DFT results

When a single Pt adatom on the Pd(111) surface is calculated with PBEsol, the shortest interatomic distance to Pd at the equilibrium adsorption site (lowest in energy) is 2.52 Å, the vertical adatom height in the most favourable adsorption site, referenced to the clean surface's outermost atom is 1.87 Å, the Bader partial charge at the energetically preferred site is -0.13 e, the abs(μ_spin) on the adatom (Hirshfeld, lowest site) is 0.00 μ_B and the E(hcp) − E(fcc) is 0.136 eV.